First-principles data

Calculations on SnSi2O6 (C2, no. 5) with r²SCAN+D3(BJ) (remark: doubtful: it includes the strain energy of another functional's geometry) yield an energy of mixing from SiO2 and SnO2 in the P3221 structure of 3.203 meV/atom.